Calculations on Hg(C₂HO₄)(H₂O)₅⁺ (aq) (octahedral, singlet, ligand bound by 1 carboxyl O, protonated at carboxyl O; ligand, in any protonation state: oxalate) with ωB97M-V/SMD//B3LYP-D4 with no outer waters yield a HOMO energy of -10.319 eV, a LUMO energy (may be a diffuse state) of -0.218 eV, a continuum solvation energy of -424.9 kJ/mol and a dipole moment (about the center of mass) of 21.13 D.
Calculations on the aqueous [WCl₅(H₂O)]⁻ ion (octahedrally coordinated, triplet spin state) with ωB97M-V/SMD//B3LYP-D4 with no outer waters (remark: a species may have a lower form) yield a HOMO energy of -8.111 eV, a LUMO energy (may be a diffuse state) of -1.275 eV, a continuum solvation energy of -229.6 kJ/mol and a dipole moment (about the center of mass) of 9.17 D.
With ωB97M-V/SMD//B3LYP-D4 with no outer waters, we obtain for the aqueous [WO₂(H₂PO₄)₂(OH)(H₂O)]⁻ ion (distorted octahedral, singlet, ligand bound by 2 phosphoryl O, protonated at phosphoryl O ×4; ligand, in any protonation state: phosphate) a HOMO energy of -10.688 eV, a LUMO energy (may be a diffuse state) of 0.584 eV, a continuum solvation energy of -306.6 kJ/mol and a dipole moment (about the center of mass) of 6.92 D.
With ωB97M-V/SMD//B3LYP-D4 with no outer waters, we obtain for aqueous-phase [Co(C₄H₅O₆)(H₂O)₄]2+ (octahedral, singlet, ligand bound by 1 alcohol OH and 1 carboxyl O, protonated at alcohol O, carboxyl O and coordinated alcohol O; ligand, in any protonation state: L-tartrate) a HOMO energy of -10.818 eV, a LUMO energy (may be a diffuse state) of -1.260 eV, a continuum solvation energy of -1052.1 kJ/mol and a dipole moment (about the center of mass) of 21.66 D.
With ωB97M-V/SMD//B3LYP-D4 with no outer waters, we obtain for the aqueous [As(H₂SiO₄)(OH)₂]⁻ ion (trigonal pyramidal, singlet, ligand bound by 1 O, protonated at O ×2; ligand, in any protonation state: silicate) a HOMO energy of -9.576 eV, a LUMO energy (may be a diffuse state) of 0.851 eV, a continuum solvation energy of -318.0 kJ/mol and a dipole moment (about the center of mass) of 9.81 D.
Calculations on [Pt(C₂H₃O₂)₂(H₂O)₂](aq) (square planar, singlet, ligand bound by 2 carboxyl O; ligand, in any protonation state: acetate) with ωB97M-V/SMD//B3LYP-D4 with no outer waters yield a HOMO energy of -9.611 eV, a LUMO energy (may be a diffuse state) of 0.746 eV, a continuum solvation energy of -66.7 kJ/mol and a dipole moment of 2.22 D.
With ωB97M-V/SMD//B3LYP-D4 with no outer waters, we obtain for the aqueous [Ce(P₂O₇)(H₂O)₆]⁻ ion (square antiprismatic, doublet, ligand bound by 2 phosphoryl O; ligand, in any protonation state: pyrophosphate) a HOMO energy of -8.425 eV, a LUMO energy (may be a diffuse state) of 0.409 eV, a continuum solvation energy of -870.0 kJ/mol and a dipole moment (about the center of mass) of 49.94 D.
Calculations on the aqueous species Ga(C₆H₁₅NO₃)(H₂O)₅³⁺ (octahedral, singlet, ligand bound by 1 alcohol O, protonated at alcohol O ×2 and amine N; ligand, in any protonation state: triethanolamine) with ωB97M-V/SMD//B3LYP-D4 with no outer waters yield a HOMO energy of -10.301 eV, a LUMO energy (may be a diffuse state) of 0.302 eV, a continuum solvation energy of -1638.8 kJ/mol and a dipole moment (about the center of mass) of 5.53 D.